According to PET-OMat-S (machine-learned potential), the Sr(Zr) defect (8-fold site) in Zr3GeO8 (I-42m, #121) (1 in 6) has a substitution energy of 6.63 eV.
At the DFT (r2SCAN) level, Ta2W4PS9Se2 (P1, #1) (close pair) shows an average DOS within approximately ±0.4 eV of the Fermi level of 0.282 states/eV per atom.
According to hybrid DFT (HSE06), the neutral O(i) defect in Zr3Ta5C8 (Cm, #8) (48-atom cell) has an average DOS within approximately ±0.4 eV of the Fermi level of 0.217 states/eV per atom.
According to SevenNet-0 (machine-learned potential), NbSn2S6 (R-3, #148) (remark: doubtful: it includes the strain energy of another functional's geometry) has a formation energy from the elements of -0.57 eV atom⁻¹.
At the DFT (PBEsol) level, the (010) surface of InAlSe2 (C2/c) (12.1 Å film) shows an electron affinity (EA) of 5.18 eV.
According to hybrid DFT (HSE06), IrNi (R-3m, #166) has an average DOS within approximately ±0.4 eV of the Fermi level of 0.805 states/eV per atom.
According to DFT (PBEsol), V6GaRh (Pm-3, #200) has a volume per atom of 13.1 Å³/atom.
According to DFT (r2SCAN), Nb4Ru5Co (C2/m, #12) has a shortest interatomic contact of 2.580 angstrom.